| crystal | symmetry | theory | strongest infrared line [cm-1] | strongest infrared line's intensity [km/mol] | total infrared intensity [km/mol] | highest polar longitudinal frequency [cm-1] |
|---|---|---|---|---|---|---|
| ZnAlBS4 | I-4 | DFT-r2SCAN | 649 | 978 | 2960 | 681 |